Simulation summary

Task: estimate the r2SCAN meta-GGA result for the N_As-Zn_Ga complex in gallium(III) arsenide (charge -1, C3v symmetry, local vibrational mode: the 2nd highest of 2).
Answer: ν_harm(¹⁵N) − ν_harm(¹⁴N) for isotopic substitution of the defect N -13.4 1/cm

Task: estimate the r2SCAN meta-GGA result for the Mg_Ga-Mn_Ga complex in gallium(III) nitride (charge -1, Cs symmetry, local vibrational mode: the 4th highest of 4, in a phonon gap) (remark: its lab check passed, but had no case like this).
Answer: change in harmonic vibrational wavenumber when magnesium-26 replaces magnesium-24 in the defect center -4.3 1/cm